First-principles data

According to PBEsol, Al self-diffusion along the Σ13 (510)[001] symmetric tilt grain boundary in fcc Al (remark: the same calculation in r2SCAN missed its lab check) has a formation energy of the Al vacancy of 0.27 eV and a formation energy of the Al self-interstitial of 0.17 eV.